## monoclinic hafnia (No. 14), Ca at the Hf position complexed with W at the Hf position, charge -2, spin 1, about C1 symmetry, nucleus: Hf with 7 O at 2.05 to 2.23 Å, 3.41 Å from the atom with the most spin
PBEsol on HSE06 geometries results
spin-up minus spin-down electron count in the atom's Voronoi cell: 0.008 electrons